compound & space group & theory & result \\
\hline
Cu1 In1 S1 Te1 & No. 24 & r2SCAN+rVV10 shifted to the HSE06 gap & refractive index extrapolated to infinite wavelength 3.10; optical permittivity ε_opt 9.63; 589 nm refractive index 3.49; long-wavelength Δn 0.099; Δn at 589 nm 0.245; optical absorption edge at 1 μm⁻¹ (direct transitions only) 0.86 eV \\
Bi2 O1 Sr4 & No. 11 & r2SCAN+rVV10 shifted to the HSE06 gap & refractive index extrapolated to infinite wavelength 3.06; optical permittivity ε_opt 9.34; 589 nm refractive index 3.61; long-wavelength Δn 0.202; Δn at 589 nm 0.340; optical absorption edge at 1 μm⁻¹ (direct transitions only) 0.81 eV \\
Mg(NO3)2 & Pca21 & r2SCAN shifted to the HSE06 gap & refractive index extrapolated to infinite wavelength 1.62; optical permittivity ε_opt 2.63; 589 nm refractive index 1.65; long-wavelength Δn 0.024; Δn at 589 nm 0.025; reciprocal dispersive power 38 \\
Cs2 I5 In1 & No. 107 & r2SCAN+rVV10 shifted to the HSE06 gap & refractive index extrapolated to infinite wavelength 1.93; optical permittivity ε_opt 3.72; 589 nm refractive index 2.04; long-wavelength Δn 0.089; Δn at 589 nm 0.133; optical absorption edge at 1 μm⁻¹ (direct transitions only) 2.53 eV \\
Cr1 Ge1 Rb1 Se3 & No. 11 & r2SCAN+rVV10 shifted to the HSE06 gap & refractive index extrapolated to infinite wavelength 2.95; optical permittivity ε_opt 8.70; 589 nm refractive index 3.43; long-wavelength Δn 0.790; Δn at 589 nm 1.338; optical absorption edge at 1 μm⁻¹ (direct transitions only) 1.41 eV \\
C13H12F2N2O4 & No. 7 & r2SCAN+rVV10 shifted to the HSE06 gap & refractive index extrapolated to infinite wavelength 1.74; optical permittivity ε_opt 3.04; 589 nm refractive index 1.79; long-wavelength Δn 0.360; Δn at 589 nm 0.398; reciprocal dispersive power 24 \\
Ag1 S2 Sc1 & No. 160 & r2SCAN shifted to the HSE06 gap & refractive index extrapolated to infinite wavelength 2.69; optical permittivity ε_opt 7.23; 589 nm refractive index 2.92; long-wavelength Δn 0.004; Δn at 589 nm 0.016; optical absorption edge at 1 μm⁻¹ (direct transitions only) 3.11 eV \\
Bi2 Cl9 Fr3 & No. 164 & r2SCAN+rVV10 shifted to the HSE06 gap & refractive index extrapolated to infinite wavelength 1.92; optical permittivity ε_opt 3.71; 589 nm refractive index 1.99; long-wavelength Δn 0.001; Δn at 589 nm 0.002; reciprocal dispersive power 18 \\
Cs2 F6 Ir1 Na1 & No. 225 & r2SCAN shifted to the HSE06 gap & refractive index extrapolated to infinite wavelength 1.59; optical permittivity ε_opt 2.52; 589 nm refractive index 1.60; reciprocal dispersive power 76; optical absorption edge at 1 μm⁻¹ (direct transitions only) 4.88 eV; calculated absorption onset relative to the band gap 0.42 eV \\
C16H16BeN2O3 & No. 2 & r2SCAN+rVV10 shifted to the HSE06 gap & refractive index extrapolated to infinite wavelength 1.81; optical permittivity ε_opt 3.28; 589 nm refractive index 1.89; long-wavelength Δn 0.312; Δn at 589 nm 0.353; reciprocal dispersive power 12 \\
Sc4N2Se3 & C2/m & r2SCAN shifted to the HSE06 gap & refractive index extrapolated to infinite wavelength 2.67; optical permittivity ε_opt 7.11; 589 nm refractive index 2.90; long-wavelength Δn 0.087; Δn at 589 nm 0.163; optical absorption edge at 1 μm⁻¹ (direct transitions only) 2.58 eV \\
SrGa2I8 & C2/m & r2SCAN shifted to the HSE06 gap+SOC & refractive index extrapolated to infinite wavelength 1.96; optical permittivity ε_opt 3.85; 589 nm refractive index 2.05; long-wavelength Δn 0.054; Δn at 589 nm 0.061; reciprocal dispersive power 14 \\
Br8 In3 Mg1 Na3 & No. 166 & r2SCAN+rVV10 shifted to the HSE06 gap & refractive index extrapolated to infinite wavelength 1.97; optical permittivity ε_opt 3.87; 589 nm refractive index 2.05; long-wavelength Δn 0.090; Δn at 589 nm 0.096; reciprocal dispersive power 15 \\
As1 Cl6 Cs1 Pb1 & No. 149 & r2SCAN+rVV10 shifted to the HSE06 gap & refractive index extrapolated to infinite wavelength 1.89; optical permittivity ε_opt 3.58; 589 nm refractive index 1.96; long-wavelength Δn 0.029; Δn at 589 nm 0.035; reciprocal dispersive power 17 \\
Ag1 In1 La2 Se5 & No. 62 & r2SCAN+rVV10 shifted to the HSE06 gap & refractive index extrapolated to infinite wavelength 3.00; optical permittivity ε_opt 8.99; 589 nm refractive index 3.40; long-wavelength Δn 0.066; Δn at 589 nm 0.186; optical absorption edge at 1 μm⁻¹ (direct transitions only) 1.63 eV \\
Ag1 Ba4 O12 Ta3 & No. 229 & r2SCAN shifted to the HSE06 gap & refractive index extrapolated to infinite wavelength 2.11; optical permittivity ε_opt 4.44; 589 nm refractive index 2.17; optical absorption edge at 1 μm⁻¹ (direct transitions only) 2.77 eV; calculated absorption onset relative to the band gap 0.45 eV; optical absorption edge at 10 μm⁻¹ (direct transitions only) 4.56 eV \\
C3H9NO3S & No. 19 & r2SCAN+rVV10 shifted to the HSE06 gap & refractive index extrapolated to infinite wavelength 1.58; optical permittivity ε_opt 2.51; 589 nm refractive index 1.60; long-wavelength Δn 0.018; Δn at 589 nm 0.018; reciprocal dispersive power 77 \\
Ag1 Br6 Se2 & No. 2 & r2SCAN+rVV10 shifted to the HSE06 gap & refractive index extrapolated to infinite wavelength 3.24; optical permittivity ε_opt 10.5; long-wavelength Δn 1.470; Δn at 589 nm 2.517; optical absorption edge at 1 μm⁻¹ (direct transitions only) 0.89 eV; calculated absorption onset relative to the band gap 0.18 eV \\
As2 Bi1 O8 Rb3 & No. 164 & r2SCAN shifted to the HSE06 gap+SOC & refractive index extrapolated to infinite wavelength 1.81; optical permittivity ε_opt 3.27; 589 nm refractive index 1.85; long-wavelength Δn 0.022; Δn at 589 nm 0.024; reciprocal dispersive power 25 \\
K1 Mo2 O8 Pu1 & No. 164 & r2SCAN shifted to the HSE06 gap & refractive index extrapolated to infinite wavelength 1.88; optical permittivity ε_opt 3.54; 589 nm refractive index 1.97; long-wavelength Δn 0.007; Δn at 589 nm 0.034; optical absorption edge at 1 μm⁻¹ (direct transitions only) 2.73 eV \\
O11 Sn4 Sr4 & No. 6 & r2SCAN shifted to the HSE06 gap & refractive index extrapolated to infinite wavelength 2.26; optical permittivity ε_opt 5.09; 589 nm refractive index 2.43; long-wavelength Δn 0.378; Δn at 589 nm 0.539; optical absorption edge at 1 μm⁻¹ (direct transitions only) 1.43 eV \\
Ba1 Cu1 La1 Te3 & No. 11 & r2SCAN+rVV10 shifted to the HSE06 gap & refractive index extrapolated to infinite wavelength 2.71; optical permittivity ε_opt 7.32; 589 nm refractive index 3.13; long-wavelength Δn 0.128; Δn at 589 nm 0.267; optical absorption edge at 1 μm⁻¹ (direct transitions only) 2.02 eV \\
Br6 Ce1 In2 Tl1 & No. 146 & r2SCAN+U shifted to the HSE06 gap & refractive index extrapolated to infinite wavelength 1.87; optical permittivity ε_opt 3.48; 589 nm refractive index 1.91; long-wavelength Δn 0.029; Δn at 589 nm 0.033; reciprocal dispersive power 26 \\
Ag1 Ca2 O6 Te1 & No. 1 & r2SCAN shifted to the HSE06 gap & refractive index extrapolated to infinite wavelength 2.16; optical permittivity ε_opt 4.68; 589 nm refractive index 2.84; long-wavelength Δn 0.339; Δn at 589 nm 1.902; optical absorption edge at 1 μm⁻¹ (direct transitions only) 2.05 eV \\
B2 C2 Ca1 & No. 140 & r2SCAN shifted to the HSE06 gap & refractive index extrapolated to infinite wavelength 3.18; optical permittivity ε_opt 10.1; 589 nm refractive index 6.42; long-wavelength Δn 0.689; Δn at 589 nm 2.365; optical absorption edge at 1 μm⁻¹ (direct transitions only) 1.95 eV \\
C7H5N3O & P21/c & r2SCAN+rVV10 shifted to the HSE06 gap & refractive index extrapolated to infinite wavelength 1.87; optical permittivity ε_opt 3.49; 589 nm refractive index 1.95; long-wavelength Δn 0.576; Δn at 589 nm 0.704; reciprocal dispersive power 13 \\
Cr5 Fr1 S8 & No. 12 & r2SCAN shifted to the HSE06 gap & refractive index extrapolated to infinite wavelength 2.85; optical permittivity ε_opt 8.15; 589 nm refractive index 3.37; long-wavelength Δn 0.160; Δn at 589 nm 0.160; optical absorption edge at 1 μm⁻¹ (direct transitions only) 2.21 eV \\
Y3InS6 & Pnnm & r2SCAN shifted to the HSE06 gap & refractive index extrapolated to infinite wavelength 2.65; optical permittivity ε_opt 7.03; 589 nm refractive index 2.87; long-wavelength Δn 0.079; Δn at 589 nm 0.129; optical absorption edge at 1 μm⁻¹ (direct transitions only) 2.46 eV \\
Am1 Ge1 O1 & No. 166 & r2SCAN shifted to the HSE06 gap & refractive index extrapolated to infinite wavelength 3.61; optical permittivity ε_opt 13.1; 589 nm refractive index 3.16; long-wavelength Δn 0.477; Δn at 589 nm 0.464; optical absorption edge at 1 μm⁻¹ (direct transitions only) 1.52 eV \\
Li3 Na1 Pa2 Te6 & No. 12 & r2SCAN+rVV10 shifted to the HSE06 gap & refractive index extrapolated to infinite wavelength 2.68; optical permittivity ε_opt 7.18; 589 nm refractive index 2.96; long-wavelength Δn 0.156; Δn at 589 nm 0.178; optical absorption edge at 1 μm⁻¹ (direct transitions only) 1.54 eV \\
Cd1 Cs2 Se4 Sn1 & No. 121 & r2SCAN+rVV10 shifted to the HSE06 gap & refractive index extrapolated to infinite wavelength 2.28; optical permittivity ε_opt 5.21; 589 nm refractive index 2.44; long-wavelength Δn 0.195; Δn at 589 nm 0.222; optical absorption edge at 1 μm⁻¹ (direct transitions only) 2.71 eV \\
C13H8ClNO4 & No. 9 & r2SCAN+rVV10 shifted to the HSE06 gap & refractive index extrapolated to infinite wavelength 1.79; optical permittivity ε_opt 3.19; 589 nm refractive index 1.84; long-wavelength Δn 0.295; Δn at 589 nm 0.338; reciprocal dispersive power 18 \\